Computed values

An O atom (neighbours Zn at 1.90 Å (which has 4 O), Zn at 1.95 Å (4 O), Zn at 1.97 Å (4 O), Zn at 2.05 Å (4 O)) in amorphous In-Zn mixed oxide with a molar In-to-Zn ratio of 1:3 (pristine, quenched model 7, 1 eV broadening, energies calibrated against the measured ZnO peak) was studied in LAK with a full core hole on r2SCAN geometries (remark: such values missed their lab check; a learned potential made the glass), where its onset of the O K-edge absorption (where the cross-section reaches 0.25 Mb) equals 532.08 eV, its centroid of the O K-edge absorption (over 528 to 548 eV) equals 538.70 eV, its peak energy of the O K-edge absorption (1st of 2 peaks) equals 535.6 eV and its peak energy of the O K-edge absorption (2nd of 2 peaks) equals 540.5 eV.